Calculated properties

CdInGaSe4 [I-4, No. 82]; r²SCAN; elastic constant C33 49.22 GPa; elastic constant C44 25.94 GPa; highest zone-centre vibration of the computed cell 249.0 cm⁻¹
lithium aluminum disulfide [R3m, No. 160]; PBE; elastic constant C33 53.18 GPa; elastic constant C44 12.86 GPa
In5P3Sb2 [R3m, No. 160]; PBEsol; elastic constant C33 102.2 GPa; elastic constant C44 21.99 GPa; Poisson's ratio (Hill average) 0.302; Vickers hardness (empirical estimate) 3.714 GPa
Ag2Mg3Zn [P63/mmc, No. 194]; PBEsol; elastic constant C33 109.2 GPa; elastic constant C44 27.52 GPa; highest zone-centre vibration of the computed cell 412.6 cm⁻¹; Poisson's ratio (Hill average) 0.301; longitudinal speed of sound in a polycrystal 4.028 km/s; transverse speed of sound in a polycrystal 2.149 km/s
AlInO3 [R3c, No. 161]; PBE; elastic constant C33 239.6 GPa; elastic constant C44 84.00 GPa; Poisson's ratio (Hill average) 0.263; longitudinal speed of sound in a polycrystal 7.005 km/s; transverse speed of sound in a polycrystal 3.974 km/s; elastic Debye temperature 599.9 K
Nb2MoCN2 [P-6m2]; PBE; elastic constant C33 711.0 GPa; elastic constant C44 185.1 GPa; Poisson's ratio (Hill average) 0.243; longitudinal speed of sound in a polycrystal 8.303 km/s; transverse speed of sound in a polycrystal 4.838 km/s; elastic Debye temperature 721.9 K
Be5Zr [P6/mmm]; r²SCAN; elastic constant C33 279.8 GPa; elastic constant C44 170.2 GPa; Poisson's ratio (Hill average) 0.144; longitudinal speed of sound in a polycrystal 8.942 km/s; transverse speed of sound in a polycrystal 5.766 km/s; elastic Debye temperature 863.4 K